Crystal	Space group	Case	Method	Remark	Result
V₂Ta₂CN₃	P3m1	(112̄0)-oriented surface, 7.8 Å thick film	HSE06 hybrid DFT	doubtful: it includes the strain energy of another functional's geometry	surface energy 1.4 J/m²
Ga2AlBAs4	R3m	(11-20) surface, 3.9 Å film	sX-LDA	-	calculated band gap 2.0 eV
ZrCoSi	P4/nmm	(100) surface, 5.6 Å film	r2SCAN meta-GGA	-	work function 3.9 eV
BiSnSbTe₄	-	free-standing 2D crystal	SG4	-	electron affinity 4.2 eV